## diamond-cubic germanium, Co on a lattice site, charge state q = 0, spin S = 1/2, defect density 1×10²⁰ cm⁻³
r2SCAN + T-matrix and Boltzmann transport results
remark: this method missed its lab check; leaves out scattering by the defect's spin or reorientation
mean phonon relaxation rate due to defect scattering at 0.5 THz: 0.14 ns⁻¹
mean phonon relaxation rate due to defect scattering at 1 THz: 2.9 ns⁻¹
mean phonon relaxation rate due to defect scattering at 1.5 THz: 36 ns⁻¹
mean phonon relaxation rate due to defect scattering at 2 THz: 63 ns⁻¹
mean phonon relaxation rate due to defect scattering at 3 THz: 56 ns⁻¹
mean phonon relaxation rate due to defect scattering at 4 THz: 16 ns⁻¹

## zinc blende ZnTe, Te-site N, charge -1, defect conc. 1E20 cm-3, w/o free-carrier scattering
PBEsol (partly with r2SCAN force constants) + T-matrix and Boltzmann transport results
remark: the same calculation in r2SCAN missed its lab check on dopants that give free carriers; the defect's scattering is probably a little low
mean phonon relaxation rate due to defect scattering at 0.5 THz: 0.14 ns⁻¹
mean phonon relaxation rate due to defect scattering at 1 THz: 3.6 ns⁻¹
mean phonon relaxation rate due to defect scattering at 1.5 THz: 37 ns⁻¹
mean phonon relaxation rate due to defect scattering at 2 THz: 87 ns⁻¹

## bixbyite indium sesquioxide (space group Ia3̄), In-site Na, indium site of C2 point symmetry, charge q = -2, scattering from mobile carriers omitted, [defect] = 1 × 10²⁶ m⁻³
PBEsol (partly with r2SCAN force constants) + T-matrix and Boltzmann transport results
remark: the same calculation in r2SCAN missed its lab check on dopants that give free carriers; the defect's scattering is probably a little low; the change in the bonds probably reaches beyond the atoms calculated
mean phonon relaxation rate due to defect scattering at 0.5 THz: 0.030 ns⁻¹
mean phonon relaxation rate due to defect scattering at 1 THz: 0.43 ns⁻¹
mean phonon relaxation rate due to defect scattering at 1.5 THz: 2.0 ns⁻¹
mean phonon relaxation rate due to defect scattering at 2 THz: 6.2 ns⁻¹
mean phonon relaxation rate due to defect scattering at 3 THz: 27 ns⁻¹
mean phonon relaxation rate due to defect scattering at 4 THz: 59 ns⁻¹

## wurtzite zinc(II) oxide, Zn-site Sr, neutral, defect concentration 1 × 10²⁰ cm⁻³
HSE06 (partly with r2SCAN force constants) + T-matrix and Boltzmann transport results
remark: the same calculation in r2SCAN missed its lab check
mean phonon relaxation rate due to defect scattering at 1.5 THz: 16 ns⁻¹
mean phonon relaxation rate due to defect scattering at 2 THz: 120 ns⁻¹
mean phonon relaxation rate due to defect scattering at 3 THz: 49 ns⁻¹
mean phonon relaxation rate due to defect scattering at 4 THz: 34 ns⁻¹

## 4H-carborundum (space group P6₃mc), C-site Ca, 4H, h-site C, charge +3, 1 unpaired electron, off-site relaxation of Ca, defect density 1e20 cm⁻³, without scattering by free carriers
PBEsol (partly with r2SCAN force constants) + T-matrix and Boltzmann transport results
remark: the same calculation in r2SCAN missed its lab check on dopants that give free carriers; the defect's scattering is probably a little low; leaves out scattering by the defect's spin or reorientation; rough, as its electronic state depends on the k-points
mean phonon relaxation rate due to defect scattering at 2 THz: 1.9 ns⁻¹
mean phonon relaxation rate due to defect scattering at 3 THz: 260 ns⁻¹
mean phonon relaxation rate due to defect scattering at 4 THz: 48 ns⁻¹
mean phonon relaxation rate due to defect scattering at 6 THz: 170 ns⁻¹
mean phonon relaxation rate due to defect scattering at 8 THz: 200 ns⁻¹
mean phonon relaxation rate due to defect scattering at 12 THz: 180 ns⁻¹

## IGZO (space group R3m), Zn-site Mn, ordered cell, 1 × 10²⁰ defects per cm³, each with charge +1 and 4 unpaired electrons, no phonon scattering by free carriers
HSE06 (partly with r2SCAN force constants) + T-matrix and Boltzmann transport results
remark: the same calculation in r2SCAN missed its lab check on dopants that give free carriers; the defect's scattering is probably a little low; leaves out scattering by the defect's spin or reorientation; the real, disordered material conducts heat much less well
mean phonon relaxation rate due to defect scattering at 0.5 THz: 0.011 ns⁻¹
mean phonon relaxation rate due to defect scattering at 1 THz: 0.18 ns⁻¹
mean phonon relaxation rate due to defect scattering at 1.5 THz: 1.1 ns⁻¹
mean phonon relaxation rate due to defect scattering at 2 THz: 3.0 ns⁻¹
mean phonon relaxation rate due to defect scattering at 3 THz: 48 ns⁻¹
mean phonon relaxation rate due to defect scattering at 4 THz: 33 ns⁻¹